Simulation summary

Formula  System  Method  Remark  Result
gaseous Ru(cod)(CO)3  name: tricarbonyl(1,5-cyclooctadiene)ruthenium  binary-encounter-Bethe (BEB) theory on G0W0 levels//ωB97X-D3(BJ)  not checked against measurements  peak total electron-impact ionization cross section 36.9 Å²; electron energy at the peak of the ionization cross section 77 eV
gaseous MgCp(SiMe3)  name: (cyclopentadienyl)(trimethylsilyl)magnesium  binary-encounter-Bethe (BEB) theory on Hartree-Fock orbitals with an ωB97M-V threshold  this method missed its lab check  peak total electron-impact ionization cross section 26.1 Å²
gaseous GaMe2(NH3)  name: amminedimethylgallium  binary-encounter-Bethe (BEB) theory on G0W0 levels//ωB97X-D3(BJ)  this method missed its lab check  peak total electron-impact ionization cross section 14.2 Å²
gaseous AlMe(OSiMe3)  name: methyl(trimethylsiloxo)aluminium  binary-encounter-Bethe (BEB) theory on G0W0 levels//ωB97X-D3(BJ)  this method missed its lab check  peak total electron-impact ionization cross section 21.3 Å²